Calculated properties

| formula | space group | system | theory | result |
|---|---|---|---|---|
| MgZrIr2Sb2 | P-4m2 | (001) surface | DFT-PBE | adsorption energy of C by PBE 2.87 eV |
| Ba2Se4Si | P2_1/m, no. 11 | K incorporated on the Ba sublattice | r²SCAN+rVV10, against HSE06's band edges | dopant acceptor level above the valence-band top 0.65 eV; defect's deepest level, from the nearer band edge 0.65 eV |